Crystal, Symmetry, Method, Real dielectric function ε_1(633 nm), ε_2 at 633 nm
LaYMgIn, F-43m, DFT-r2SCAN, 1.7, 25
tetragonal Ga4Pd3IrCa2, No. 115, DFT-r2SCAN, -11, 16
trigonal TaTi2S6, No. 162, r²SCAN+rVV10, 6.5, 12
tetragonal Pd2BaAs2, No. 139, DFT-r2SCAN, -0.33, 10
cubic NiMnLiGe, No. 216, DFT-r2SCAN, 8.8, 11
tetragonal Ru2MgSc3, No. 123, DFT-r2SCAN, 1.3, 16
orthorhombic Re3La2B7, No. 54, DFT-r2SCAN, 7.2, 22
tetragonal Zn4AuAg3, No. 139, DFT-r2SCAN, -13, 8.9